Crystal; Symmetry; Case; Method; Remark; Result
reaction Mo(N(CH3)2)4* + O* → Mo(CH3NCH2)(N(CH3)2)3* + OH* on Mo(111); -; -; harmonic transition-state theory on optB88-vdW//rev-vdW-DF2; the same calculation in rev-vdW-DF2 missed its lab check on barriers; "log10(kf/s⁻¹) at 200 °C, per site at unit coverages 7.0; log10(kf/s⁻¹) at 300 °C, per site at unit coverages 8.0; log10(kf/s⁻¹) at 400 °C, per site at unit coverages 8.7; log10 of the backward rate constant in site⁻¹ s⁻¹ at 300 °C and unit coverages 5.2"
a shorted capacitor of polar (Pca21) Hf0.5Zr0.5O2 (001) between Rh(110) electrodes; -; 8 cation planes thick, ordered alloy, fcc Rh strained to fit the film, abrupt single-domain model, polarization counted from cubic fluorite, polarized from bottom to top, with one O moved from the film's outermost layer into the electrode at the bottom interface, one per 79 Å², neutral cell; PBEsol with a finer k-mesh on r2SCAN+rVV10 geometries; "not checked against measurements; the moved atom left the layer that it was put in; an unfinished lab check has two electrodes in the wrong order"; net energy of relocating that O atom into the electrode 2.16 eV
metallic rhodium (Rh); Fm3̄m; pure shear stress on the (110) plane in the [001] direction; r²SCAN; run without spin, though a magnetic state lies lower at the highest stress; "length of the most stretched Rh–Rh bond at 0% shear strain 2.687 Å; length of the most stretched Rh–Rh bond at 1.4% shear strain 2.701 Å; length of the most stretched Rh–Rh bond at 3.5% shear strain 2.722 Å; length of the most stretched Rh–Rh bond at 7% shear strain 2.760 Å; length of the most stretched Rh–Rh bond at 10.5% shear strain 2.800 Å"
α-germanium; -; Mn substitutional, lowest-energy structure taken separately for each charge; DD-r2SCAN; -; "relaxation volume in charge state 0 3.6 Å3; minimum dE_f/dε over defect orientations for biaxial tensile strain in the (001) plane, charge state 0 -58 meV/%; (dE_f/dε_∥)_max over orientations, (001) biaxial strain, tension positive, q = 0 -3 meV/%; rate of change of the formation energy with uniaxial-stress tensile strain along [110], q = 0, lowest value over orientations -28 meV/%; highest slope of formation energy vs. tensile strain among defect orientations, uniaxial stress along [110], charge 0 -2 meV/%"
wurtzite cadmium(II) sulfide; P6₃mc; interstitial Si atom; G₀W₀@r2SCAN + r2SCAN+rVV10 relaxation energies; "a lower state may be missing; the guest may have taken a host atom's site; an unsure finite-size correction; not converged with the cell's size; not checked against measurements"; E(4+/2+) - E_VBM 0.94 eV
thorium impurity at the CSL Σ5 (210)[001] symmetric tilt boundary in fcc iridium; -; area per solute atom of 0.83 nm²; r²SCAN; "not checked against measurements; the fracture surfaces are metastable"; free surface segregation energy E_seg (bulk Ir substitutional reference, most stable site on either fracture surface, exothermic negative) -5.50 eV
the gas-phase oxidative addition Rh(CH2CHCH2)(CO) + SiH4 → RhH(CH2CHCH2)(SiH3)(CO); -; -; ωB97X-D3(BJ); the bond is only partly broken in the product; "298 K reaction entropy at 1 bar -145.1 J/(mol K); reaction zero-point energy change ΔE_ZPE 7.8 kJ mol⁻¹"
polar orthorhombic (Pca21) HfO2 with Zr on 75% of the cation sites, with the dopants filling adjacent cation planes in turn, normal to the polar phase's a axis; -; stress-free, Zr24Hf8O64 cell; r2SCAN+rVV10; -; "a-axis length 5.261 Å; lattice parameter b 5.050 Å; unit-cell dimension along the c axis 5.072 Å"